First-principles data

Crystal & Space group & Case & Functional & Remark & Result \\
\hline
C$_7$H$_7$IN$_2$Te & P-1, no. 2 & pressurized to 2 GPa & HSE06+D3 & - & theoretical band gap 3.35 eV \\
Ge5Sn & Cmmm & - & MACE-MPA-0 (machine-learned potential) & doubtful: it relaxed to a cell whose proportions differ from the given one's by over 8% & mean atomic volume 20.9 A^3/atom \\
TaPCl & Cm & +1% biaxial strain in the (001) plane & rev-vdW-DF2 & - & electronic DOS in a window of about ±0.2 eV centered on the Fermi energy 0.352 states/eV per atom; E$_{strained}$ − E$_{unstrained}$ 1.470 meV atom⁻¹; half-trace of the in-plane stress tensor (compression negative) 1.442 GPa \\
CoCu$_4$In & F-43m, no. 216 & -0.8% biaxial strain parallel to (001) & mBEEF & doubtful: the cells may be in different spin or electronic states, so their differences needn't come from the stated change & electronic DOS in a window of about ±0.2 eV centered on the Fermi energy 1.012 states/eV per atom; spin polarization near the Fermi level -63.94 %; largest local magnetic moment (spin contribution) 1.822 μB \\
CS$_2$ & P4$_2$/mnm, no. 136 & pressurized to 6 GPa & HISS & - & effective mass of electrons 0.63 mₑ \\
Zr$_5$Zn & P4/mmm, no. 123 & - & WC & - & electronic DOS in a window of about ±0.2 eV centered on the Fermi energy 1.204 states/eV per atom \\
zeta-MnZn$_{13}$ & - & - & HSE & - & magnetization M 0.21 Bohr magnetons per atom \\
MnPtNi$_2$ & P4/mmm, no. 123 & - & DFT-LDA & - & magnetization M 1.02 Bohr magnetons per atom \\
C14 TiCr$_2$ & - & - & r²SCAN+rVV10 & - & electronic DOS in a window of about ±0.4 eV centered on the Fermi energy 0.664 states/eV per atom \\
ThBi & P6$_3$/mmc, no. 194 & - & r²SCAN+SOC & without LO-TO splitting & highest optical phonon frequency at Γ 118 1/cm \\
HfTa2Te6 & C2/m & - & r²SCAN+D3(BJ) & - & electronic DOS in a window of about ±0.2 eV centered on the Fermi energy 0.539 states/eV per atom \\
Y$_2$LuHf$_3$Ir$_6$ & Immm, no. 71 & - & r²SCAN & - & ρ 15.41 g/cm3; mean nearest-neighbour distance 2.857 angstrom; lattice parameter a 4.587 angstrom; unit-cell parameter b 6.968 angstrom; unit-cell parameter c 13.77 angstrom; mean distance d$_{avg}$ of the 8 nearest atoms from the Lu site 2.854 angstrom \\
ordered Hf$_{0.75}$Ti$_{0.25}$RhGe & Pm, no. 6 & - & PET-OMat-S (machine-learned potential) & - & isotropic shear modulus μ (Hill approximation) 62.63 GPa; Hill Young's modulus E$_H$ 167.3 GPa; Hill-averaged Poisson ratio 0.335; v$_L$ (polycrystal) 4.819 km s⁻¹; transverse sound velocity v$_t$ of the polycrystalline aggregate 2.399 km s⁻¹; Debye temperature from elastic wave velocities 315.8 K \\
Ti$_3$VC$_2$P$_2$ & P-3m1, no. 164 & - & r²SCAN+rVV10 & - & electronic DOS in a window of about ±0.4 eV centered on the Fermi energy 0.425 states/eV per atom \\
MoW3Co8 & P-4m2 & - & SevenNet-l3i5 (machine-learned potential) & - & single-crystal elastic constant C44 144.1 GPa; Hill-averaged Poisson ratio 0.315; v$_L$ (polycrystal) 6.220 km s⁻¹; transverse sound velocity v$_t$ of the polycrystalline aggregate 3.231 km s⁻¹; Debye temperature from elastic wave velocities 468.6 K \\
PtAgF6 & R-3 & +2% uniaxial strain along [1-100] & r²SCAN & - & theoretical band gap 0.00 eV \\
Ti$_3$Te$_4$ & R-3m, no. 166 & - & PBEsol+DMFT & - & largest screened d-shell local moment in the paramagnetic phase 1.106 μB; largest instantaneous d-electron local moment 1.945 μB; quasiparticle mass enhancement 1.749 \\
Pt$_6$CuSb & P4/mmm, no. 123 & P4/mmm ordering, 67% unlike pairs & MACE-MPA-0 (machine-learned potential) & - & total-energy difference E − E(ordered Fm-3m) -9.698 meV atom⁻¹ \\
HfNb$_3$Si$_2$Ge$_2$ & Pm, no. 6 & - & PET-MAD-S 1.6 (machine-learned potential) & without LO-TO splitting & highest optical phonon frequency at Γ 459 1/cm \\
RbKCu4Cl4I2 & Pm & +3% biaxial strain in the (100) plane & r²SCAN & - & mean atomic volume 26.9 A^3/atom \\
Rb$_2$SI$_4$ & I4/mmm, no. 139 & - & TASK & - & effective mass of electrons 0.80 mₑ \\
Mn$_2$IrCo$_2$PdAl$_2$ & Pmmm, no. 47 & - & r²SCAN & doubtful: it includes the strain energy of another functional's geometry & total-energy difference E − E(ordered P-4m2) 31.41 meV atom⁻¹ \\
Mo5RuGe2 & P-4m2 & - & GGA-PBEsol & - & electronic DOS in a window of about ±0.2 eV centered on the Fermi energy 0.676 states/eV per atom; isotropic shear modulus μ (Hill approximation) 103.9 GPa; Hill Young's modulus E$_H$ 274.9 GPa; single-crystal elastic constant C11 424.0 GPa; single-crystal elastic constant C12 175.9 GPa; single-crystal elastic constant C13 170.1 GPa \\
Ru$_4$Ir$_5$ & I4/mmm, no. 139 & - & r²SCAN & - & electronic DOS in a window of about ±0.2 eV centered on the Fermi energy 0.867 states/eV per atom; isotropic shear modulus μ (Hill approximation) 244.1 GPa; Hill Young's modulus E$_H$ 597.6 GPa; single-crystal elastic constant C11 709.1 GPa; single-crystal elastic constant C12 139.2 GPa; single-crystal elastic constant C13 235.1 GPa \\